First-principles data

crystal	space group	theory	formation energy [eV atom⁻¹]
Mg3ScAlN4	R-3m	r²SCAN	-1.27